Calculated properties

## beta-silicon carbide, Ag substitutional on Si (Ag_Si), 3C polytype, charge +1, spin 1, about C3v symmetry, nucleus: Si with 4 C at 1.85 to 1.88 Å, 1.85 Å from the atom with the most spin, mean of 6 alike
DD-PBE0 on HSE06 geometries results
N↑ − N↓ in the atom's Voronoi cell: 0.012 electrons

## monoclinic hafnium oxide (P21/c), vanadium substitutional on Hf, charge -2, spin 3/2, about C1 symmetry, nucleus: Hf with 7 O at 2.01 to 2.27 Å, 3.11 Å from the atom with the most spin
r2SCAN on HSE06 geometries results
N↑ − N↓ in the atom's Voronoi cell: 0.008 electrons

## diamond cubic Si (Fd-3m), In on Si's site next to interstitial Cr, charge +1, spin 2, about Cs symmetry, nucleus: Si with 4 Si at 2.33 to 2.41 Å and 1 Cr at 2.56 Å, 2.56 Å from the atom with the most spin
r2SCAN on HSE06 geometries results
N↑ − N↓ in the atom's Voronoi cell: 0.062 electrons